Calculated properties

Compound  Space group  System  Theory  Result
monoclinic GeSiN<sub>2</sub>O  P2<sub>1</sub>  (010) in-plane biaxial strain of +0.75%  GGA-PBEsol  energy relative to the unstrained cell 0.834 meV/atom; mean in-plane stress, positive in tension 1.748 GPa
trigonal Ga<sub>2</sub>AlSb<sub>3</sub>  P3m1  -  r²SCAN  calculated smallest direct gap 0.673 eV
WMoS3Se  P3m1  -  SevenNet-l3i5+D3(BJ) (machine-learned potential)  volume 18.0 Å³/atom
orthorhombic RuPd<sub>2</sub>Co<sub>3</sub>Si<sub>3</sub>  Amm2  +0.75% shear, axes [001] and [100]  GGA-PBEsol  mean distance to the nearest neighbour 2.307 Å; shortest distance from Ru to its first shell of neighbours 2.381 Å; longest distance from Ru to its first shell of neighbours 3.050 Å